{"compound": "the reaction MoOF4* → MoF4* + O* on Mo(110) precovered with 7.1 CH3 per nm²", "system": "1.12 nm² cell", "method": "harmonic transition-state theory on r2SCAN+rVV10//rev-vdW-DF2", "remark": "the same calculation in rev-vdW-DF2 missed its lab check on clean surfaces' barriers; the layer rearranges into a higher form than its reference, and a lower one may exist; any barrier to entering the layer is left out; may be too fast, as any rise to the separated fragments isn't counted", "log10 of the reactive uptake coefficient at 300 °C, excluding site blocking by the layer": 0.0}
{"compound": "elementary step HCOOH* → COOH* + H* on PF3-covered Ru(0001) with 2.9 preadsorbed PF3 per nm²", "system": "1.02 nm² of surface per periodic cell", "method": "harmonic transition-state theory on RPBE//rev-vdW-DF2", "remark": "any barrier to entering the layer is left out", "log10 of the reactive uptake coefficient at 300 °C, excluding site blocking by the layer": -8.2}
{"compound": "the reaction CH3CH2OH* → CH2CH2OH* + H* on Ir(111) precovered with 1.9 (Cp) per nm²", "system": "1.61 nm² cell", "method": "harmonic transition-state theory on optB88-vdW//rev-vdW-DF2", "remark": "the same calculation in rev-vdW-DF2 missed its lab check on clean surfaces' barriers; the layer has a lower arrangement that the search missed; any barrier to entering the layer is left out", "log10 of the reactive uptake coefficient at 300 °C, excluding site blocking by the layer": -5.7}